Formula; Case; Method; Remark; Result
amorphous oxide with a metal composition of In:Ga:Zn = 10:1:1; "Ga atom (bonded to 5 O; 3.70 Å from the defect) at interstitial H (charge -1; as a hydroxyl; nearest metals In at 2.6 Å, In at 2.7 Å, In at 2.7 Å, In at 2.8 Å and In at 2.9 Å)"; LAK on r2SCAN geometries; "such values missed their lab check; a learned potential made the glass; it may ionize in a larger cell; metals trap two of the electrons, and in HSE06 such forms are almost never as stable as charge +1"; NQCC C_Q for Ga-71 15.1 MHz
amorphous oxide with a metal composition of In:Ga:Zn = 2:2:1; "Ga atom (bonded to 5 O; 3.82 Å from the defect) at interstitial H (charge -1; as a hydroxyl; nearest metals Zn at 2.3 Å, Ga at 2.4 Å, Ga at 2.4 Å, In at 2.8 Å and In at 2.9 Å)"; r2SCAN meta-GGA; "such values missed their lab check; a learned potential made the glass; it may ionize in a larger cell; metals trap two of the electrons, and in HSE06 such forms are almost never as stable as charge +1; the sign means little, as η is near 1"; "NQCC C_Q for Ga-71 -6.6 MHz; electric field gradient asymmetry parameter 0.92"
amorphous oxide with a metal composition of In:Ga:Zn = 1:3:2; Ga atom (bonded to 4 O at 1.83 to 1.85 Å), pristine structure from quench run 3; r2SCAN with semicore states; "such values missed their lab check; a learned potential made the glass"; NQCC C_Q for Ga-71 17.3 MHz
amorphous oxide with a metal composition of In:Ga:Zn = 4:2:3; "Ga atom (bonded to 4 O; 3.84 Å from the defect) at an O vacancy holding two H (charge +2; as one H on metal and a hydroxyl; the missing O was bonded to 2 In and 2 Ga; nearest metals Ga at 1.8 Å, Ga at 2.2 Å, In at 2.4 Å, In at 2.5 Å and Zn at 3.5 Å)"; HSE06 on r2SCAN geometries; "such values missed their lab check; a learned potential made the glass"; NQCC C_Q for Ga-71 -10.7 MHz
amorphous Ga-Zn mixed oxide with a molar Ga-to-Zn ratio of 5:1; "Ga atom (bonded to 5 O; 2.61 Å from the defect) at an O vacancy holding two H (charge 0; as two H on metals; the missing O was bonded to 2 Ga and 2 Zn; nearest metals Zn at 1.8 Å, Ga at 2.0 Å, Ga at 2.1 Å, Zn at 2.3 Å and Ga at 3.3 Å)"; LAK on r2SCAN geometries; "such values missed their lab check; a learned potential made the glass"; NQCC C_Q for Ga-71 23.6 MHz
Ga2O3 in the amorphous phase; "Ga atom (bonded to 5 O; 3.42 Å from the defect) at an O vacancy holding one H (charge +1; as H on metal; the missing O was bonded to 3 Ga; nearest metals Ga at 1.7 Å, Ga at 1.9 Å, Ga at 2.1 Å, Ga at 3.3 Å and Ga at 3.4 Å)"; HSE06 on r2SCAN geometries; "such values missed their lab check; a learned potential made the glass"; NQCC C_Q for Ga-71 -13.4 MHz
amorphous oxide with a metal composition of In:Ga:Zn = 1:2:1; "Ga atom (bonded to 4 O; 2.95 Å from the defect) at an O vacancy holding two H (charge 0; as two H on metals; the missing O was bonded to 1 In, 2 Ga and 1 Zn; nearest metals Zn at 1.9 Å, Ga at 2.0 Å, In at 2.2 Å, Ga at 3.0 Å and Ga at 3.2 Å)"; r2SCAN meta-GGA; "such values missed their lab check; a learned potential made the glass; includes a lasting rearrangement of the glass"; "NQCC C_Q for Ga-71 17.8 MHz; electric field gradient asymmetry parameter 0.53"
amorphous oxide with a metal composition of In:Ga:Zn = 3:1:1; "Ga atom (bonded to 4 O and 1 H; to 4 O without the defect; 2.12 Å from the defect) at interstitial H (charge -1; as H on metal; nearest metals Ga at 1.6 Å, Ga at 2.1 Å, Ga at 3.1 Å, In at 3.2 Å and In at 3.2 Å)"; r2SCAN meta-GGA; "such values missed their lab check; a learned potential made the glass; usually not the lowest form at this charge"; "NQCC C_Q for Ga-71 -16.0 MHz; electric field gradient asymmetry parameter 0.60"
amorphous oxide with a metal composition of In:Ga:Zn = 1:1:4; "Ga atom (bonded to 4 O; 3.80 Å from the defect) at interstitial H (charge -1; as a hydroxyl; nearest metals Zn at 2.5 Å, Zn at 2.6 Å, In at 2.7 Å, In at 2.8 Å and Zn at 2.9 Å)"; r2SCAN meta-GGA; "such values missed their lab check; a learned potential made the glass; it may ionize in a larger cell; metals trap two of the electrons, and in HSE06 such forms are almost never as stable as charge +1"; "NQCC C_Q for Ga-71 14.7 MHz; electric field gradient asymmetry parameter 0.88"
InGaZnO4 in the amorphous phase; "Ga atom (bonded to 4 O; 3.61 Å from the defect) at interstitial H (charge -1; as a hydroxyl; nearest metals Zn at 2.4 Å, Ga at 2.5 Å, Ga at 2.7 Å, Zn at 2.9 Å and Zn at 2.9 Å)"; HSE06 on r2SCAN geometries; "such values missed their lab check; a learned potential made the glass; it may ionize in a larger cell; metals trap two of the electrons, and in HSE06 such forms are almost never as stable as charge +1"; NQCC C_Q for Ga-71 -15.5 MHz
amorphous oxide with a metal composition of In:Ga:Zn = 3:1:2; Ga atom (bonded to 4 O at 1.82 to 1.93 Å), pristine structure from quench run 2; LAK on r2SCAN geometries; "such values missed their lab check; a learned potential made the glass"; NQCC C_Q for Ga-71 21.5 MHz
amorphous In-Ga oxide (In:Ga = 1:5); "Ga atom (bonded to 4 O; 3.71 Å from the defect) at interstitial H (charge +1; as a hydroxyl; nearest metals Ga at 2.4 Å, Ga at 2.5 Å, In at 2.7 Å, Ga at 2.8 Å and Ga at 3.0 Å)"; HSE06 on r2SCAN geometries; "such values missed their lab check; a learned potential made the glass"; NQCC C_Q for Ga-71 -13.4 MHz
amorphous oxide with a metal composition of In:Ga:Zn = 1:1:2; "Ga atom (bonded to 4 O; 3.87 Å from the defect) at an O vacancy (charge +2; the missing O was bonded to 1 In, 1 Ga and 2 Zn; nearest metals Zn at 2.4 Å, In at 2.5 Å, Zn at 2.7 Å, Zn at 2.9 Å and Ga at 3.0 Å)"; LAK on r2SCAN geometries; "such values missed their lab check; a learned potential made the glass; includes a lasting rearrangement of the glass; the sign means little, as η is near 1"; NQCC C_Q for Ga-71 14.7 MHz
amorphous In-Ga mixed oxide with a molar In-to-Ga ratio of 2:1; Ga atom (bonded to 5 O at 1.84 to 2.00 Å), pristine structure from quench run 2; LAK on r2SCAN geometries; "such values missed their lab check; a learned potential made the glass"; NQCC C_Q for Ga-71 9.8 MHz
amorphous oxide with a metal composition of In:Ga:Zn = 2:1:1; "Ga atom (bonded to 4 O and 1 H; to 4 O without the defect; 1.78 Å from the defect) at an O vacancy holding two H (charge +2; as one H on metal and a hydroxyl; the missing O was bonded to 2 Ga and 1 Zn; nearest metals Ga at 1.8 Å, Ga at 1.9 Å, Zn at 2.1 Å, Ga at 2.5 Å and Ga at 3.7 Å)"; r2SCAN meta-GGA; "such values missed their lab check; a learned potential made the glass"; "NQCC C_Q for Ga-71 17.8 MHz; electric field gradient asymmetry parameter 0.20"
amorphous oxide with a metal composition of In:Ga:Zn = 3:2:1; Ga atom (bonded to 4 O at 1.83 to 1.88 Å), pristine structure from quench run 1; r2SCAN with semicore states; "such values missed their lab check; a learned potential made the glass"; NQCC C_Q for Ga-71 19.1 MHz